Within hybrid DFT (HSE06), trigonal Ag₃AuInNi₆Sn in P3m1 is found to have an electronic density of states near the Fermi level (within about 0.4 eV) of 0.457 states/eV per atom and a highest zone-center phonon frequency of the computed cell of 294.6 cm-1.
Within r2SCAN+D3(BJ)-ATM, a vanadium dopant on a Ca site in monoclinic CaGe₂O₅ (site fraction 1/4) is found to have a net spin magnetic moment per cell of 3 μ_B and a max. atomic spin moment ms of 2.371 μ_B.
Within DFT (LDA), GePbC in P-3m1 is found to have a computed electronic band gap of 0.00 eV.
Within r2SCAN+rVV10, Au2Cu2SnBi in I4mm is found to have an E_f of 0.00 eV atom⁻¹.
Within hybrid DFT (HSE06), neutral V_S (site 1 of 6) in trigonal Cd₄HgS₆Zn in P3m1 (calculated in a cell of 36 atoms) is found to have a computed maximum gap around the Fermi energy of 1.709 eV and a computed E_gap (HOMO-LUMO) of 1.709 eV.
Within DFT-PBEsol, Nb2MoO8 in P1 is found to have a computed maximum gap around the Fermi energy of 1.854 eV and a computed E_gap (HOMO-LUMO) of 1.854 eV.
A neutral P vacancy in ZrIr5P in P4/mmm (28-atom cell) was studied in hybrid DFT (HSE06), where its electronic density of states near the Fermi level (within about 0.4 eV) equals 0.560 states/eV per atom.
Neutral Cᵢ in monoclinic HfN₆Ti₃Zr₂ in P2/m (calculated in a cell of 24 atoms) was studied in hybrid DFT (HSE06), where its electronic density of states near the Fermi level (within about 0.4 eV) equals 0.284 states/eV per atom.